Within r2SCAN meta-GGA, hexagonal CaMg6Y2 (P6/mmm, #191) is found to have a ⟨V_Bader⟩(Ca) of 17.6 Å³, a ⟨V_Bader⟩(Y) of 24.1 Å³ and a ⟨V_Bader⟩(Mg) of 25.0 Å³.
monoclinic C3Mo2Pr2 (P2_1/c, #14) was studied in r2SCAN meta-GGA, where its avg. Bader charge (Pr) equals 1.46 e, its avg. Bader charge (Mo) equals 0.98 e and its avg. Bader charge (C) equals -1.63 e.
Within r²SCAN+U, tetragonal O9P2SiV (P4/ncc, #130) is found to have a V 3d orbital occupancy per atom of 3.0, a vanadium 3d band centre (filled states only, valence band top at zero) of -3.06 eV, a Si 3p orbital occupancy per atom of 0.9, a silicon 3p band centre (filled states only, valence band top at zero) of -8.20 eV, a P 3p orbital occupancy per atom of 1.1 and a phosphorus 3p band centre (filled states only, valence band top at zero) of -7.26 eV.
tetragonal Cs2O4Pa (I4/mmm, #139) was studied in r2SCAN meta-GGA, where its O 2p orbital occupancy per atom equals 4.7 and its band center ε_2p − EF of occupied O states equals -1.73 eV.